Simulation summary

[HSE] diamond cubic Si [Fd-3m], nearest-neighbor In_Si–Ga_Si pair, charge -1, spin 1/2, about C3v symmetry, nucleus: Si with 4 Si at 2.35 to 2.36 Å, 5.78 Å from the atom with the most spin, mean of 3 alike: spin-up minus spin-down electron count in the atom's Voronoi cell = 0.015 electrons, spin-up minus spin-down s occupation in the atom's PAW sphere = 0.001 electrons, integrated p spin density inside the atomic PAW sphere = 0.005 electrons
[r²SCAN] amorphous multicomponent oxide with In, Ga and Zn cations in a mole ratio of 1:3:2, O atom (bonded to 2 In, 1 Ga and 1 Zn; 3.37 Å from the defect) at an O vacancy (charge +2; the missing O was bonded to 1 In, 1 Ga and 1 Zn; nearest metals Zn at 2.4 Å, In at 2.9 Å, Ga at 3.2 Å, Ga at 3.3 Å and Ga at 3.4 Å) (remark: such values missed their lab check; a learned potential made the glass): oxygen-17 quadrupolar coupling C_Q = 3.34 MHz, η (EFG) = 0.78
[r2SCAN+rVV10] hydroxylated bixbyite In2O3(111), with 3.4 bridging OH per nm², after replacing 2.3 OH per nm² by Cl, 1.78 nm² cell (remark: from a provisional projection): mean ICOHP in the starting surface of the indium–oxygen back bonds that remain intact, surface In subsequently bonded to 1 added Cl = -3.46 eV, mean ICOHP per intact In–O back bond in the modified surface, surface In carrying 1 added Cl = -3.53 eV
[ωB97M-V/SMD//B3LYP-D4] H2SO4-mediated Si–O bond scission in the SiO2 model cluster Si(OSiH3)(OH)2-OSiH3 in water, 3 further explicit waters, etchant at 1 mol/L, its parts already together, associative path (remark: this method missed its lab check): gas-phase electronic energy component of the Gibbs free energy of activation at 25 °C = -29.7 kJ mol⁻¹, continuum solvation contribution to the Gibbs energy of activation at 25 °C = 27.8 kJ mol⁻¹, zero-point component ΔE_ZPE of the Gibbs activation energy at 25 °C = 7.4 kJ mol⁻¹, thermal contribution to the activation enthalpy (excluding zero-point energy) at 25 °C = -5.3 kJ mol⁻¹, activation entropy term −TΔS‡ at 25 °C = 70.0 kJ mol⁻¹
[LAK on r2SCAN geometries] low-density amorphous InGaZnO4 (4.75 g/cm³), H atom (neighbours Zn at 1.78 Å (which has 4 O), In at 1.84 Å (4 O); nearest O at 2.58 and 2.61 Å) at an O vacancy holding two H (charge 0; as two H on metals; the missing O was bonded to 2 In and 1 Zn; nearest metals In at 2.1 Å, In at 2.5 Å, Zn at 2.5 Å, Zn at 2.6 Å and Zn at 3.7 Å) (remark: such values missed their lab check, which had only other elements; a learned potential made the glass): ²H QCC (C_Q) = 0.046 MHz, η (EFG) = 0.69
[B2GP-PLYP-D3(BJ)//ωB97X-D3(BJ)] reaction CBrI3(g) + e⁻ → CI3⁻(g) + Br(g) (remark: not checked against measurements): thermodynamic threshold energy at 0 K = -0.18 eV
[r²SCAN] Cl on O's site in amorphous In-Ga-Zn oxide (In:Ga:Zn = 2:1:2), charge -1, as a chloride ion, with two electrons trapped near it, with Cl bonded to Zn at 2.70 Å, In at 2.75 Å, In at 2.77 Å, In at 2.79 Å (remark: a learned potential made the glass; the ion has left its site, so it's more like an interstitial near a neutral vacancy): highest harmonic frequency from a partial Hessian of the defect atoms only = 227 cm^-1, q_Bader of that Cl = -0.70 e
[PBE0-D3(BJ)/SMD//B3LYP-D4] the aqueous oxidation of the Si-Si bond of SiH2-SiH2 in the ring SiH2(SiH2)3 (a cluster model of amorphous silicon) by peracetic acid, 3 further explicit waters, etchant at 1 mol/L, multistep oxidation (remark: this method missed its lab check; in ωB97M-V/SMD it lies below a neighboring minimum, so is no barrier from that side): ΔG‡(TS1) relative to separated reactants (Si–O formation + 2 H transfers, 25 °C) = 69.6 kJ mol⁻¹